First-principles data

Calculations on the (0001) surface of V2Mo4N7 [P63mc] with DFT (r2SCAN) yield a surface energy of 1.85 J/m2.

With DFT (r2SCAN), we obtain for the (013) surface of YPt3Cu6Au3 [Imm2] a surface energy of 1.48 J/m2.

Calculations on the (021) surface of Sc3Ti2Ge3 [Pnma] with DFT (r2SCAN) yield a surface energy of 1.40 J/m2.

Calculations on the (0001) surface of LiNi2Sn2 [P-3m1] (no spin) with DFT (r2SCAN) yield a surface energy of 1.08 J/m2.

Calculations on the (110) surface of Hf9Ta7N24 [P2] with DFT (r2SCAN) yield a surface energy of 1.68 J/m2.

With DFT (r2SCAN), we obtain for the (0001) surface of Zn7Ga2 [P-31m] (remark: perhaps lowered by a distortion) a surface energy of 0.61 J/m2.

Calculations on the (001) surface of double perovskite Sr2CaMoO6 with DFT (r2SCAN) yield a surface energy of 1.02 J/m2.

With r2SCAN+rVV10, we obtain for the (10-17) surface of Sr3MgZnAs2Se2 [R3m] a surface energy of 0.56 J/m2.

With r2SCAN+U, we obtain for the (100) surface of La17GdCu6O36 [C2/m] a surface energy of 1.00 J/m2.

With DFT (r2SCAN), we obtain for the (100) surface of ZnTiN2 [P-4m2] a surface energy of 1.88 J/m2.

Calculations on the (121) surface of orthorhombic LaScO3 [Pnma] with DFT (r2SCAN) yield a surface energy of 1.25 J/m2.

Calculations on the (211) surface of SrRh2P4 [I4/mmm] with DFT (r2SCAN) yield a surface energy of 0.80 J/m2.

With DFT (r2SCAN), we obtain for the (001) surface of MnNb17O18 [Pmmm] a surface energy of 1.17 J/m2.

With DFT (r2SCAN), we obtain for the (110) surface of Fe3C-type Pt3Si a surface energy of 1.62 J/m2.

Calculations on the (001) surface of Ti2V2C3 [C2/m] with DFT (r2SCAN) yield a surface energy of 2.54 J/m2.

With DFT (r2SCAN), we obtain for the (11-2) surface of FeCo4Al [C2/m] a surface energy of 2.37 J/m2.

With DFT (r2SCAN), we obtain for the (111) surface of ZnAl31As31Po [Cm] (remark: may be polar) a surface energy of 0.83 J/m2.

Calculations on the (01-11) surface of Mg(OH)Br [P3m1] with DFT (r2SCAN) (remark: may be polar) yield a surface energy of 0.24 J/m2.

Calculations on the (11-1) surface of Mg3Zn12GeF32 [C2] with r2SCAN+rVV10 yield a surface energy of 0.73 J/m2.

With r2SCAN+rVV10, we obtain for the (100) surface of Zr15Ag2Hg2Sn [P42/m] a surface energy of 2.05 J/m2.

Calculations on the (10-10) surface of IrPd3Sb4 [P-3m1] with DFT (r2SCAN) yield a surface energy of 0.77 J/m2.

Calculations on the (221) surface of ScHf7N10 [P1] with DFT (r2SCAN) yield a surface energy of 1.38 J/m2.

With DFT (r2SCAN), we obtain for the (110) surface of Ti2TaO2N3 [Cmcm] a surface energy of 1.02 J/m2.

Calculations on the (10-3) surface of V32N3 [P2/m] with DFT (r2SCAN) yield a surface energy of 2.75 J/m2.